In2TiTa2S6 (No. 12) | r2SCAN meta-GGA | bare Drude plasma energy 2.38 eV | minimum principal-axis bare plasma energy ħω_p,min 1.62 eV | ħω of the lowest plasmon 19.27 eV | solar energy absorption of an opaque layer 61 % | visible light transmission (VLT) through a 10 nm film 46 % | width of the hyperbolic region 0.15 eV
Ti6MnAs2 (No. 189) | r2SCAN meta-GGA | spectral reflectance R(λ) at 450 nm 49 % | spectral reflectance R(λ) at 550 nm 52 % | spectral reflectance R(λ) at 633 nm 57 % | spectral reflectance R(λ) at 650 nm 58 %
Cu4FeSe4 (I-42m) | r2SCAN meta-GGA | formation energy -0.3 eV/atom
FeRh2Cu (Fm-3m) | r2SCAN meta-GGA | Fe-3d N(EF) per eV per Fe atom 0.26 | Rh-4d N(EF) per eV per Rh atom 0.94 | Cu-3d N(EF) per eV per Cu atom 0.47
NpSeI (No. 59) | r2SCAN+rVV10 shifted to the HSE06 gap | zero-frequency electronic refractive index 2.35 | clamped-ion dielectric permittivity ε(∞) 5.53 | refractive index n (λ = 589 nm) 2.67 | double refraction at long wavelengths 0.264 | birefringence at 589 nm 0.602 | direct absorption onset at α = 1 μm⁻¹ 2.34 eV
La4Ag3O4S4 (I-42m) | r2SCAN meta-GGA | lightness in the CIE L*a*b* color space 48 | CIE 1976 a* coordinate 2 | b* (CIELAB color) -4 | C* 4
MnP-type ZrTe (No. 62) | r2SCAN meta-GGA | real permittivity ε′ at 633 nm 6.3 | imaginary dielectric function ε2(633 nm) 15
ZrIn2 (No. 141) | r2SCAN meta-GGA (remark: metallic, and in good metals electrons carry most of the heat) | Wiedemann–Franz electronic thermal conductivity at 300 K 31 W/(m·K) | B/G 1.80 | speed of sound (longitudinal) 4.44 km/s | transverse wave speed cT 2.51 km/s | mean sound velocity vm 2.79 km/s | Debye temperature (ΘD) 296 K | minimum lattice thermal conductivity κ_min 0.67 W/(m·K)